Calculated properties

LAK with a full core hole on r2SCAN geometries run on amorphous oxide with a metal composition of In:Ga:Zn = 2:1:3, O atom (of a hydroxyl; neighbours Zn at 2.01 Å (which has 5 O), Zn at 2.01 Å (4 O), Zn at 2.02 Å (4 O); H at 0.971 Å; 0.97 Å from the defect) at interstitial H (charge +1; as a hydroxyl; nearest metals Zn at 2.2 Å, Zn at 2.4 Å, Zn at 2.4 Å, Zn at 2.5 Å and Zn at 3.2 Å) (remark: such values missed their lab check; a learned potential made the glass; includes a lasting rearrangement of the glass) finished: shift of the onset of the O K-edge absorption (relative to the same atom without the defect) = 1.67 eV, shift of the centroid of the O K-edge absorption (relative to the same atom without the defect) = 0.84 eV
r2SCAN with a full core hole run on In-Zn-O in the amorphous phase (In:Zn at. ratio 2:1), O atom (of a hydroxyl; neighbours In at 2.18 Å (which has 5 O), In at 2.30 Å (6 O), In at 2.63 Å (6 O); H at 0.978 Å; 0.98 Å from the defect) at interstitial H (charge +1; as a hydroxyl; nearest metals Zn at 2.7 Å, In at 2.7 Å, In at 2.9 Å, Zn at 3.0 Å and In at 3.2 Å) (remark: such values missed their lab check; a learned potential made the glass) finished: shift of the onset of the O K-edge absorption (relative to the same atom without the defect) = 1.94 eV, shift of the centroid of the O K-edge absorption (relative to the same atom without the defect) = 0.86 eV
LAK with a full core hole on r2SCAN geometries run on amorphous oxide with a metal composition of In:Ga:Zn = 3:2:1, O atom (neighbours Ga at 1.83 Å (which has 4 O), Zn at 2.00 Å (5 O), In at 2.38 Å (6 O), In at 2.38 Å (5 O); 2.33 Å from the defect) at an O vacancy (charge +2; the missing O was bonded to 1 In, 1 Ga and 2 Zn; nearest metals Ga at 2.3 Å, Zn at 2.3 Å, Zn at 2.5 Å, In at 2.6 Å and Zn at 3.1 Å) (remark: such values missed their lab check; a learned potential made the glass) finished: shift of the onset of the O K-edge absorption (relative to the same atom without the defect) = 0.02 eV, shift of the centroid of the O K-edge absorption (relative to the same atom without the defect) = -0.38 eV
r2SCAN with half a core hole run on amorphous In-Ga-Zn oxide (In:Ga:Zn = 10:1:1), O atom (neighbours In at 2.07 Å (which has 5 O), In at 2.08 Å (5 O), In at 2.17 Å (6 O); 2.62 Å from the defect) at an O vacancy (charge 0; the missing O was bonded to 3 In and 1 Zn; nearest metals In at 2.1 Å, In at 2.1 Å, Zn at 2.6 Å, In at 2.9 Å and Zn at 3.7 Å) (remark: such values missed their lab check; a learned potential made the glass) finished: shift of the onset of the O K-edge absorption (relative to the same atom without the defect) = -0.61 eV, shift of the centroid of the O K-edge absorption (relative to the same atom without the defect) = -0.11 eV
r2SCAN with half a core hole run on Ga-Zn-O in the amorphous phase (Ga:Zn at. ratio 5:1), O atom (neighbours Ga at 1.77 Å (which has 4 O), Ga at 1.78 Å (4 O); 2.84 Å from the defect) at an O vacancy (charge +2; the missing O was bonded to 3 Ga; nearest metals Ga at 2.2 Å, Ga at 2.4 Å, Ga at 2.5 Å, Ga at 2.5 Å and Ga at 2.8 Å) (remark: such values missed their lab check; a learned potential made the glass; includes a lasting rearrangement of the glass) finished: shift of the onset of the O K-edge absorption (relative to the same atom without the defect) = -1.02 eV, shift of the centroid of the O K-edge absorption (relative to the same atom without the defect) = -0.03 eV
LAK with a full core hole on r2SCAN geometries run on amorphous In-Ga oxide (In:Ga = 1:1), O atom (neighbours Ga at 1.98 Å (which has 5 O), In at 2.03 Å (4 O), In at 2.16 Å (5 O); 2.78 Å from the defect) at an O vacancy (charge +2; the missing O was bonded to 1 In and 2 Ga; nearest metals In at 2.4 Å, Ga at 2.9 Å, In at 3.3 Å, Ga at 3.4 Å and Ga at 3.5 Å) (remark: such values missed their lab check; a learned potential made the glass; includes a lasting rearrangement of the glass) finished: shift of the onset of the O K-edge absorption (relative to the same atom without the defect) = -1.22 eV, shift of the centroid of the O K-edge absorption (relative to the same atom without the defect) = -0.19 eV
LAK with a full core hole on r2SCAN geometries run on Ga-Zn-O in the amorphous phase (Ga:Zn at. ratio 1:1), O atom (neighbours Ga at 1.82 Å (which has 4 O), Ga at 1.94 Å (3 O), Ga at 1.96 Å (5 O); 2.8 Å from the defect) at an O vacancy (charge 0; the missing O was bonded to 3 Ga; nearest metals Ga at 1.5 Å, Ga at 1.7 Å, Ga at 2.7 Å, Zn at 3.1 Å and Zn at 3.2 Å) (remark: such values missed their lab check; a learned potential made the glass) finished: shift of the onset of the O K-edge absorption (relative to the same atom without the defect) = -0.59 eV, shift of the centroid of the O K-edge absorption (relative to the same atom without the defect) = -0.08 eV
r2SCAN with half a core hole run on amorphous oxide with a metal composition of In:Ga:Zn = 1:2:1, O atom (neighbours Ga at 1.85 Å (which has 4 O), Ga at 1.87 Å (4 O), Zn at 1.94 Å (3 O); 2.62 Å from the defect) at an O vacancy (charge 0; the missing O was bonded to 2 In, 1 Ga and 1 Zn; nearest metals Zn at 1.7 Å, In at 2.1 Å, In at 2.1 Å, Ga at 2.5 Å and In at 3.3 Å) (remark: such values missed their lab check; a learned potential made the glass) finished: shift of the onset of the O K-edge absorption (relative to the same atom without the defect) = 0.19 eV, shift of the centroid of the O K-edge absorption (relative to the same atom without the defect) = -0.25 eV
r2SCAN with a full core hole run on low-density a-InGaZnO₄ model with ρ = 5.53 g·cm⁻³, O atom (of a hydroxyl; neighbours Zn at 2.05 Å (which has 5 O), In at 2.22 Å (6 O), In at 2.25 Å (6 O); H at 0.967 Å; 0.97 Å from the defect) at interstitial H (charge +1; as a hydroxyl; nearest metals Zn at 2.6 Å, In at 2.7 Å, In at 2.8 Å, Ga at 3.2 Å and Ga at 3.2 Å) (remark: such values missed their lab check; a learned potential made the glass; includes a lasting rearrangement of the glass) finished: shift of the onset of the O K-edge absorption (relative to the same atom without the defect) = 1.74 eV, shift of the centroid of the O K-edge absorption (relative to the same atom without the defect) = 0.79 eV
r2SCAN with half a core hole run on amorphous oxide with a metal composition of In:Ga:Zn = 4:1:1, O atom (neighbours In at 2.14 Å (which has 5 O), In at 2.20 Å (6 O), In at 2.26 Å (6 O), In at 2.27 Å (5 O); 3.6 Å from the defect) at an O vacancy (charge +2; the missing O was bonded to 3 In; nearest metals In at 2.3 Å, In at 2.4 Å, In at 2.8 Å, In at 3.6 Å and In at 3.6 Å) (remark: such values missed their lab check; a learned potential made the glass; includes a lasting rearrangement of the glass) finished: shift of the onset of the O K-edge absorption (relative to the same atom without the defect) = -0.41 eV, shift of the centroid of the O K-edge absorption (relative to the same atom without the defect) = -0.22 eV
LAK with a full core hole on r2SCAN geometries run on amorphous oxide with a metal composition of In:Ga:Zn = 2:3:1, O atom (neighbours In at 2.08 Å (which has 5 O), Ga at 2.11 Å (5 O), In at 2.14 Å (5 O), Zn at 2.14 Å (4 O); 2.79 Å from the defect) at an O vacancy (charge +2; the missing O was bonded to 1 In, 1 Ga and 1 Zn; nearest metals Zn at 2.3 Å, In at 2.4 Å, Ga at 2.6 Å, In at 3.0 Å and In at 3.2 Å) (remark: such values missed their lab check; a learned potential made the glass; includes a lasting rearrangement of the glass) finished: shift of the onset of the O K-edge absorption (relative to the same atom without the defect) = -0.48 eV, shift of the centroid of the O K-edge absorption (relative to the same atom without the defect) = -0.69 eV
r2SCAN with half a core hole run on amorphous oxide with a metal composition of In:Ga:Zn = 2:2:1, O atom (of a hydroxyl; neighbours Zn at 2.08 Å (which has 4 O), Zn at 2.08 Å (5 O), In at 2.18 Å (5 O); H at 0.988 Å; 0.99 Å from the defect) at interstitial H (charge +1; as a hydroxyl; nearest metals Zn at 2.5 Å, Zn at 2.6 Å, Ga at 2.7 Å, In at 2.7 Å and In at 2.9 Å) (remark: such values missed their lab check; a learned potential made the glass) finished: shift of the onset of the O K-edge absorption (relative to the same atom without the defect) = 2.47 eV, shift of the centroid of the O K-edge absorption (relative to the same atom without the defect) = 1.54 eV
r2SCAN with half a core hole run on amorphous In-Ga-Zn oxide (In:Ga:Zn = 1:1:4), O atom (neighbours Zn at 1.96 Å (which has 4 O), Zn at 2.04 Å (4 O), Zn at 2.05 Å (4 O), In at 2.14 Å (5 O); 2.43 Å from the defect) at an O vacancy (charge +2; the missing O was bonded to 1 In and 3 Zn; nearest metals Zn at 1.8 Å, Zn at 2.0 Å, Zn at 2.2 Å, In at 2.4 Å and Ga at 3.5 Å) (remark: such values missed their lab check; a learned potential made the glass) finished: shift of the onset of the O K-edge absorption (relative to the same atom without the defect) = -0.59 eV, shift of the centroid of the O K-edge absorption (relative to the same atom without the defect) = -0.03 eV
r2SCAN with a full core hole run on In-Zn-O in the amorphous phase (In:Zn at. ratio 1:3), O atom (of a hydroxyl; neighbours Zn at 2.06 Å (which has 4 O), In at 2.16 Å (5 O), In at 2.30 Å (6 O); H at 1.019 Å; 1.02 Å from the defect) at interstitial H (charge +1; as a hydroxyl; nearest metals Zn at 2.3 Å, Zn at 2.4 Å, In at 2.6 Å, In at 2.8 Å and In at 2.9 Å) (remark: such values missed their lab check; a learned potential made the glass) finished: shift of the onset of the O K-edge absorption (relative to the same atom without the defect) = 1.66 eV, shift of the centroid of the O K-edge absorption (relative to the same atom without the defect) = 1.23 eV
r2SCAN with a full core hole run on amorphous oxide with a metal composition of In:Ga:Zn = 1:4:1, O atom (neighbours Ga at 1.93 Å (which has 4 O), Zn at 1.97 Å (4 O), In at 2.24 Å (5 O), In at 2.25 Å (4 O); 2.79 Å from the defect) at an O vacancy (charge 0; the missing O was bonded to 1 In and 2 Ga; nearest metals In at 1.1 Å, Ga at 1.5 Å, Ga at 3.2 Å, Ga at 3.3 Å and Ga at 3.4 Å) (remark: such values missed their lab check; a learned potential made the glass; includes a lasting rearrangement of the glass) finished: shift of the onset of the O K-edge absorption (relative to the same atom without the defect) = -0.27 eV, shift of the centroid of the O K-edge absorption (relative to the same atom without the defect) = -0.20 eV
r2SCAN with half a core hole run on In-Zn-O in the amorphous phase (In:Zn at. ratio 1:1), O atom (of a hydroxyl; neighbours Zn at 2.03 Å (which has 4 O), In at 2.22 Å (6 O), In at 2.41 Å (5 O); H at 0.980 Å; 0.98 Å from the defect) at interstitial H (charge +1; as a hydroxyl; nearest metals In at 2.4 Å, Zn at 2.4 Å, In at 2.7 Å, Zn at 2.7 Å and In at 2.7 Å) (remark: such values missed their lab check; a learned potential made the glass) finished: shift of the onset of the O K-edge absorption (relative to the same atom without the defect) = 2.36 eV, shift of the centroid of the O K-edge absorption (relative to the same atom without the defect) = 1.30 eV
LAK with a full core hole on r2SCAN geometries run on amorphous In-Ga-Zn oxide (In:Ga:Zn = 2:1:2), O atom (neighbours Ga at 1.91 Å (which has 3 O), Ga at 1.98 Å (5 O), Zn at 2.03 Å (4 O), In at 2.29 Å (6 O); 2.97 Å from the defect) at an O vacancy (charge 0; the missing O was bonded to 1 In, 1 Ga and 1 Zn; nearest metals Ga at 1.6 Å, In at 1.6 Å, Zn at 2.0 Å, In at 3.3 Å and Zn at 3.4 Å) (remark: such values missed their lab check; a learned potential made the glass) finished: shift of the onset of the O K-edge absorption (relative to the same atom without the defect) = -0.82 eV, shift of the centroid of the O K-edge absorption (relative to the same atom without the defect) = 0.08 eV
LAK with a full core hole on r2SCAN geometries run on In-Zn-O in the amorphous phase (In:Zn at. ratio 1:5), O atom (of a hydroxyl; neighbours Zn at 1.99 Å (which has 4 O), Zn at 2.04 Å (4 O), Zn at 2.10 Å (5 O); H at 0.966 Å; 0.97 Å from the defect) at interstitial H (charge +1; as a hydroxyl; nearest metals Zn at 2.3 Å, Zn at 2.4 Å, Zn at 2.4 Å, Zn at 2.5 Å and Zn at 2.9 Å) (remark: such values missed their lab check; a learned potential made the glass; includes a lasting rearrangement of the glass) finished: shift of the onset of the O K-edge absorption (relative to the same atom without the defect) = 1.53 eV, shift of the centroid of the O K-edge absorption (relative to the same atom without the defect) = 1.04 eV
LAK with a full core hole on r2SCAN geometries run on In-Zn-O in the amorphous phase (In:Zn at. ratio 1:2), O atom (of a hydroxyl; neighbours Zn at 1.99 Å (which has 4 O), Zn at 2.00 Å (4 O), Zn at 2.15 Å (4 O); H at 0.987 Å; 0.99 Å from the defect) at interstitial H (charge +1; as a hydroxyl; nearest metals Zn at 2.3 Å, Zn at 2.5 Å, Zn at 2.5 Å, In at 2.6 Å and Zn at 2.7 Å) (remark: such values missed their lab check; a learned potential made the glass) finished: shift of the onset of the O K-edge absorption (relative to the same atom without the defect) = 2.15 eV, shift of the centroid of the O K-edge absorption (relative to the same atom without the defect) = 1.16 eV
r2SCAN with half a core hole run on In-Ga-O in the amorphous phase (In:Ga at. ratio 1:5), O atom (neighbours Ga at 1.89 Å (which has 4 O), Ga at 1.95 Å (5 O), Ga at 2.13 Å (5 O), In at 2.64 Å (6 O); 1.8 Å from the defect) at an O vacancy (charge +2; the missing O was bonded to 3 Ga; nearest metals Ga at 1.9 Å, Ga at 1.9 Å, Ga at 2.0 Å, Ga at 3.5 Å and Ga at 3.6 Å) (remark: such values missed their lab check; a learned potential made the glass) finished: shift of the onset of the O K-edge absorption (relative to the same atom without the defect) = 0.00 eV, shift of the centroid of the O K-edge absorption (relative to the same atom without the defect) = -0.58 eV
r2SCAN with a full core hole run on Ga-Zn-O in the amorphous phase (Ga:Zn at. ratio 1:2), O atom (neighbours Ga at 1.86 Å (which has 4 O), Zn at 1.97 Å (4 O), Zn at 2.01 Å (4 O), Zn at 2.34 Å (4 O); 1.54 Å from the defect) at an O vacancy (charge +2; the missing O was bonded to 2 Ga and 2 Zn; nearest metals Zn at 1.6 Å, Zn at 2.1 Å, Ga at 2.4 Å, Ga at 2.9 Å and Zn at 3.1 Å) (remark: such values missed their lab check; a learned potential made the glass; includes a lasting rearrangement of the glass) finished: shift of the onset of the O K-edge absorption (relative to the same atom without the defect) = 0.69 eV, shift of the centroid of the O K-edge absorption (relative to the same atom without the defect) = -0.32 eV
r2SCAN with a full core hole run on In-Ga-O in the amorphous phase (In:Ga at. ratio 3:1), O atom (neighbours In at 2.02 Å (which has 4 O), In at 2.10 Å (5 O), In at 2.12 Å (6 O); 3.16 Å from the defect) at an O vacancy (charge +2; the missing O was bonded to 2 In and 1 Ga; nearest metals Ga at 2.1 Å, In at 2.5 Å, In at 2.7 Å, In at 3.1 Å and In at 3.2 Å) (remark: such values missed their lab check; a learned potential made the glass) finished: shift of the onset of the O K-edge absorption (relative to the same atom without the defect) = -0.66 eV, shift of the centroid of the O K-edge absorption (relative to the same atom without the defect) = 0.11 eV
LAK with a full core hole on r2SCAN geometries run on Ga-Zn-O in the amorphous phase (Ga:Zn at. ratio 1:5), O atom (of a hydroxyl; neighbours Ga at 1.84 Å (which has 4 O), Zn at 2.03 Å (4 O); H at 0.987 Å; 0.99 Å from the defect) at interstitial H (charge +1; as a hydroxyl; nearest metals Zn at 2.3 Å, Zn at 2.4 Å, Zn at 2.4 Å, Ga at 2.6 Å and Zn at 3.1 Å) (remark: such values missed their lab check; a learned potential made the glass; includes a lasting rearrangement of the glass) finished: shift of the onset of the O K-edge absorption (relative to the same atom without the defect) = 1.90 eV, shift of the centroid of the O K-edge absorption (relative to the same atom without the defect) = 1.42 eV
r2SCAN with half a core hole run on amorphous oxide with a metal composition of In:Ga:Zn = 3:1:1, O atom (of those within 4 Å) whose 1s level changes most at an O vacancy (charge 0) (remark: such values missed their lab check; a learned potential made the glass; some sites may ionize in a larger cell; some sites aren't minima in HSE06; some sites include a lasting rearrangement of the glass) finished: shift of the onset of the O K-edge absorption (relative to the same atom without the defect, mean over the 6 sites where it's bonded to 3 In) = -0.53 eV, shift of the onset of the O K-edge absorption (relative to the same atom without the defect, mean over the 4 sites where it's bonded to 3 In and 1 Ga) = -0.43 eV, shift of the onset of the O K-edge absorption (relative to the same atom without the defect, mean over the 3 sites where it's bonded to 1 In, 1 Ga and 2 Zn) = -0.54 eV, shift of the centroid of the O K-edge absorption (relative to the same atom without the defect, mean over 31 sites) = -0.17 eV, shift of the centroid of the O K-edge absorption (relative to the same atom without the defect, lowest of 31 sites) = -0.70 eV, shift of the centroid of the O K-edge absorption (relative to the same atom without the defect, highest of 31 sites) = 0.26 eV
r2SCAN with a full core hole run on amorphous oxide with a metal composition of In:Ga:Zn = 5:1:6, O atom (of a hydroxyl; neighbours Zn at 2.01 Å (which has 4 O), Zn at 2.08 Å (4 O), Zn at 2.14 Å (5 O); H at 0.974 Å; 0.97 Å from the defect) at interstitial H (charge +1; as a hydroxyl; nearest metals Zn at 2.5 Å, Zn at 2.5 Å, Zn at 2.5 Å, Zn at 2.6 Å and Zn at 2.8 Å) (remark: such values missed their lab check; a learned potential made the glass; includes a lasting rearrangement of the glass) finished: shift of the onset of the O K-edge absorption (relative to the same atom without the defect) = 1.79 eV, shift of the centroid of the O K-edge absorption (relative to the same atom without the defect) = 0.91 eV
r2SCAN with a full core hole run on Ga-Zn-O in the amorphous phase (Ga:Zn at. ratio 2:1), O atom (neighbours Ga at 1.88 Å (which has 4 O), Ga at 1.88 Å (4 O), Ga at 2.03 Å (5 O); 3.34 Å from the defect) at an O vacancy (charge 0; the missing O was bonded to 2 Ga and 2 Zn; nearest metals Zn at 2.1 Å, Ga at 2.2 Å, Ga at 2.2 Å, Zn at 2.3 Å and Ga at 3.5 Å) (remark: such values missed their lab check; a learned potential made the glass) finished: shift of the onset of the O K-edge absorption (relative to the same atom without the defect) = -0.63 eV, shift of the centroid of the O K-edge absorption (relative to the same atom without the defect) = 0.37 eV
r2SCAN with half a core hole run on a-Ga₂O₃, O atom (neighbours Ga at 1.88 Å (which has 5 O), Ga at 1.89 Å (4 O), Ga at 1.95 Å (4 O); 2.91 Å from the defect) at an O vacancy (charge 0; the missing O was bonded to 3 Ga; nearest metals Ga at 2.1 Å, Ga at 2.1 Å, Ga at 2.3 Å, Ga at 3.0 Å and Ga at 3.2 Å) (remark: such values missed their lab check; a learned potential made the glass) finished: shift of the onset of the O K-edge absorption (relative to the same atom without the defect) = -0.52 eV, shift of the centroid of the O K-edge absorption (relative to the same atom without the defect) = -0.19 eV
r2SCAN with half a core hole run on In-Ga-O in the amorphous phase (In:Ga at. ratio 1:2), O atom (neighbours Ga at 1.90 Å (which has 5 O), In at 2.04 Å (6 O), In at 2.07 Å (5 O); 3.62 Å from the defect) at an O vacancy (charge 0; the missing O was bonded to 1 In and 2 Ga; nearest metals Ga at 1.4 Å, Ga at 2.0 Å, In at 2.1 Å, Ga at 3.4 Å and Ga at 3.4 Å) (remark: such values missed their lab check; a learned potential made the glass) finished: shift of the onset of the O K-edge absorption (relative to the same atom without the defect) = -0.29 eV, shift of the centroid of the O K-edge absorption (relative to the same atom without the defect) = 0.49 eV